Calculated properties

| Crystal | Space group | Method | Result |
|---|---|---|---|
| Rb2NaInSb2 | Ibam | r2SCAN+rVV10 | avg. Bader charge (Rb) 0.74 e; avg. Bader charge (Na) 0.79 e; avg. Bader charge (In) 0.40 e; avg. Bader charge (Sb) -1.33 e |
| Ca2AlSi | P21/m | r2SCAN | avg. Bader charge (Ca) 1.35 e; avg. Bader charge (Al) -0.26 e; avg. Bader charge (Si) -2.44 e |
| HgCrBr3 | R-3 | r2SCAN+U+rVV10 | avg. Bader charge (Hg) 0.03 e; avg. Bader charge (Cr) 1.47 e; avg. Bader charge (Br) -0.50 e |
| platinum cobalt oxide (CoPtO2) | R-3m | r2SCAN+U | avg. Bader charge (Co) 1.49 e; avg. Bader charge (Pt) 0.49 e; avg. Bader charge (O) -0.99 e |
| SrHgAl | Imm2 | r2SCAN | avg. Bader charge (Sr) 1.35 e; avg. Bader charge (Hg) -1.52 e; avg. Bader charge (Al) 0.17 e |
| C12H9FN2O | Cc | r2SCAN+rVV10 | avg. Bader charge (C) 0.28 e; avg. Bader charge (H) 0.14 e; avg. Bader charge (O) -1.23 e; avg. Bader charge (N) -1.33 e; avg. Bader charge (F) -0.70 e |
| BaPdInGa | R3m | r2SCAN | avg. Bader charge (Ba) 1.21 e; avg. Bader charge (Pd) -0.94 e; avg. Bader charge (In) -0.16 e; avg. Bader charge (Ga) -0.11 e |
| Tl2SrPaBr8 | P2/m | r2SCAN+rVV10 | avg. Bader charge (Tl) 0.71 e; avg. Bader charge (Sr) 1.61 e; avg. Bader charge (Pa) 2.33 e; avg. Bader charge (Br) -0.67 e |
| La2YAu2Zn2Si4 | Immm | r2SCAN | avg. Bader charge (La) 1.51 e; avg. Bader charge (Y) 1.67 e; avg. Bader charge (Au) -0.84 e; avg. Bader charge (Zn) -0.52 e; avg. Bader charge (Si) -0.49 e |
| Ra3CdTa2O9 | P-3m1 | r2SCAN | avg. Bader charge (Ra) 1.63 e; avg. Bader charge (Cd) 1.34 e; avg. Bader charge (Ta) 2.95 e; avg. Bader charge (O) -1.35 e |
| TiTcRhSn | F-43m | r2SCAN | avg. Bader charge (Ti) 1.44 e; avg. Bader charge (Tc) -0.72 e; avg. Bader charge (Rh) -1.08 e; avg. Bader charge (Sn) 0.37 e |
| RhSbO4 | Imma | r2SCAN | avg. Bader charge (Rh) 1.37 e; avg. Bader charge (Sb) 2.88 e; avg. Bader charge (O) -1.06 e |
| La2PtZn | Amm2 | r2SCAN | avg. Bader charge (La) 1.32 e; avg. Bader charge (Pt) -1.81 e; avg. Bader charge (Zn) -0.82 e |
| Sr2Ni5Ge4 | Fmmm | r2SCAN | avg. Bader charge (Sr) 1.38 e; avg. Bader charge (Ni) -0.34 e; avg. Bader charge (Ge) -0.27 e |
| Cs2MnPu2Se6 | C2/m | r2SCAN+rVV10 | avg. Bader charge (Cs) 0.80 e; avg. Bader charge (Mn) 1.21 e; avg. Bader charge (Pu) 1.81 e; avg. Bader charge (Se) -1.07 e |
| MgV2Co3Sb3 | Cc | r2SCAN | avg. Bader charge (Mg) 1.61 e; avg. Bader charge (V) 1.08 e; avg. Bader charge (Co) -0.84 e; avg. Bader charge (Sb) -0.41 e |
| C19H16O2 | P21 | r2SCAN+rVV10 | avg. Bader charge (C) 0.07 e; avg. Bader charge (H) 0.06 e; avg. Bader charge (O) -1.14 e |
| CrMn4Ru | C2 | r2SCAN | avg. Bader charge (Cr) 0.56 e; avg. Bader charge (Mn) 0.08 e; avg. Bader charge (Ru) -0.89 e |
| CaAg4In2Ga | R-3m | r2SCAN | avg. Bader charge (Ca) 1.39 e; avg. Bader charge (Ag) -0.45 e; avg. Bader charge (In) 0.10 e; avg. Bader charge (Ga) 0.21 e |
| AuInSnS3 | Cmcm | r2SCAN | avg. Bader charge (Au) 0.01 e; avg. Bader charge (In) 1.44 e; avg. Bader charge (Sn) 1.13 e; avg. Bader charge (S) -0.86 e |
| Ti5Ir4Ga | P4/mmm | r2SCAN | avg. Bader charge (Ti) 1.43 e; avg. Bader charge (Ir) -1.60 e; avg. Bader charge (Ga) -0.76 e |
| C4H12ORe | C2/c | r2SCAN+rVV10 | avg. Bader charge (Re) 1.98 e; avg. Bader charge (H) 0.03 e; avg. Bader charge (C) -0.37 e; avg. Bader charge (O) -0.90 e |
| CaBiCuSe3 | P21/m | r2SCAN+rVV10 | avg. Bader charge (Ca) 1.51 e; avg. Bader charge (Bi) 1.21 e; avg. Bader charge (Cu) 0.28 e; avg. Bader charge (Se) -1.00 e |
| Rb3Al2(PO4)3 | Cmc21 | r2SCAN | avg. Bader charge (Rb) 0.90 e; avg. Bader charge (Al) 2.59 e; avg. Bader charge (P) 3.88 e; avg. Bader charge (O) -1.63 e |
| MgNiAl3 | P21/m | r2SCAN | avg. Bader charge (Mg) 1.51 e; avg. Bader charge (Ni) -3.90 e; avg. Bader charge (Al) 0.80 e |
| Pt15Zn4Sn | P4/mmm | r2SCAN | avg. Bader charge (Pt) -0.30 e; avg. Bader charge (Zn) 0.81 e; avg. Bader charge (Sn) 1.24 e |
| RbNa2TaO4 | I-42m | r2SCAN | avg. Bader charge (Rb) 0.84 e; avg. Bader charge (Na) 0.88 e; avg. Bader charge (Ta) 2.74 e; avg. Bader charge (O) -1.34 e |
| Sc2Pt2Ga | Immm | r2SCAN | avg. Bader charge (Sc) 1.65 e; avg. Bader charge (Pt) -1.69 e; avg. Bader charge (Ga) 0.09 e |
| KCd2Cl5 | Cmcm | r2SCAN+rVV10 | avg. Bader charge (K) 0.88 e; avg. Bader charge (Cd) 1.22 e; avg. Bader charge (Cl) -0.66 e |
| Ti3Mn4Ga | P4/mmm | r2SCAN | avg. Bader charge (Ti) 1.04 e; avg. Bader charge (Mn) -0.66 e; avg. Bader charge (Ga) -0.49 e |
| Cm2TeS2 | P-3m1 | r2SCAN+rVV10 | average Bader charge of Cm 1.80 e; avg. Bader charge (Te) -1.18 e; avg. Bader charge (S) -1.21 e |
| Ta4RuRh5 | P-1 | r2SCAN | avg. Bader charge (Ta) 1.35 e; avg. Bader charge (Ru) -0.85 e; avg. Bader charge (Rh) -0.91 e |